DFT results

With transition-state theory on optB88-vdW//r²SCAN+rVV10, we obtain for the reaction [C2H3O2]* + HfI4 → I* + [C2H3O2]HfI3* at a full inhibitor layer of acetic acid (bound by AcOH → C2H3O2* + ½ H2; 6.7 per nm²) on bare copper(111) (1.48 nm² cell, gas at 10 Pa) (remark: not checked against measurements; a product has no bond to the surface, and might desorb; from a constrained structure, not a true saddle; the top may be a constrained point on the way into the layer; with estimated vibrations) a log10 of the reverse rate constant in s⁻¹ at 250 °C of -1.8.